Calculated properties

Q: What does DD-RSH-CAM give for Fe_Si in orthorhombic Si₂CN₄ (space group Aea2)?
A: The minimum Fe–N interatomic distance in charge state +2 is 1.85 angstrom, the Fe displacement from the ideal lattice site, charge state +2 is 0.12 angstrom, the minimum Fe–N interatomic distance in charge state +1 is 1.82 angstrom, the Fe displacement from the ideal lattice site, charge state +1 is 0.23 angstrom, the minimum Fe–N interatomic distance in charge state 0 is 1.86 angstrom and the Fe displacement from the ideal lattice site, charge state 0 is 0.23 angstrom.

Task: estimate the DD-RSH-CAM result for Fe_Al in monoclinic Al₇BN₈ (space group Cm) (atomically ordered alloy, substitution at the 4b Wyckoff site, 4 neighbouring N atoms, average site–N distance 1.90 Å).
Answer: minimum Fe–N interatomic distance in charge state +3 1.85 angstrom, Fe displacement from the ideal lattice site, charge state +3 0.09 angstrom, minimum Fe–N interatomic distance in charge state +2 1.82 angstrom, Fe displacement from the ideal lattice site, charge state +2 0.10 angstrom, minimum Fe–N interatomic distance in charge state 0 1.92 angstrom and Fe displacement from the ideal lattice site, charge state 0 0.03 angstrom